Simulation summary

Q: What does HSE06 hybrid DFT give for F on O's site next to Ge on Al's site in α-Al2O3 (R-3c) (charge -1, spin 1/2, about C1 symmetry, nucleus: O with 4 Al at 1.87 to 1.98 Å, 2.89 Å from the atom with the most spin) (remark: this charge is never the stable one)?
A: The principal component of A(¹⁷O) with the smallest absolute value is -60.1 MHz, the principal component of A(¹⁷O) with the second-largest magnitude is -60.4 MHz, the largest-magnitude principal value of the ¹⁷O hyperfine tensor is -77.3 MHz and the core contribution to the ¹⁷O Fermi contact term is 3.33 MHz.

Task: estimate the HSE06 hybrid DFT result for the Cu interstitial adjacent to Si at the Hf position in monoclinic hafnium(IV) oxide (P2$_{1}$/c, No. 14) (charge 0, spin 1/2, about C1 symmetry, nucleus: O with 1 Cu at 2.08 Å and 3 Hf at 2.11 to 2.17 Å, 2.08 Å from the atom with the most spin).
Answer: principal component of A(¹⁷O) with the smallest absolute value -44.1 MHz, principal component of A(¹⁷O) with the second-largest magnitude -44.4 MHz, largest-magnitude principal value of the ¹⁷O hyperfine tensor -66.8 MHz and core contribution to the ¹⁷O Fermi contact term 5.50 MHz

Q: What does HSE06 hybrid DFT give for Y at the Zr position adjacent to Al at the Zr position in baddeleyite (zirconium(IV) oxide) (charge -1, spin 1/2, about C1 symmetry, nucleus: O with 3 Zr at 2.11 to 2.17 Å and 1 O at 2.18 Å, 2.18 Å from the atom with the most spin) (remark: this charge is never the stable one)?
A: The principal component of A(¹⁷O) with the smallest absolute value is -1.93 MHz, the principal component of A(¹⁷O) with the second-largest magnitude is -2.19 MHz, the largest-magnitude principal value of the ¹⁷O hyperfine tensor is -204 MHz and the core contribution to the ¹⁷O Fermi contact term is 57.7 MHz.

Task: estimate the HSE06 hybrid DFT result for Sc at the Hf position adjacent to C at the O position in hafnium zirconate (Pc, No. 7) (polar orthorhombic phase, Hf and Zr in alternate (001) planes, charge 0, spin 1/2, on the O site with 2 Hf and 1 Zr at a mean 2.11 Å, about C1 symmetry, nucleus: O with 1 C at 1.39 Å, 1 Sc at 2.05 Å and 1 Zr at 2.12 Å, 1.39 Å from the atom with the most spin) (remark: this charge is never the stable one).
Answer: principal component of A(¹⁷O) with the smallest absolute value 7.85 MHz, principal component of A(¹⁷O) with the second-largest magnitude 9.50 MHz, largest-magnitude principal value of the ¹⁷O hyperfine tensor -68.1 MHz and core contribution to the ¹⁷O Fermi contact term 21.2 MHz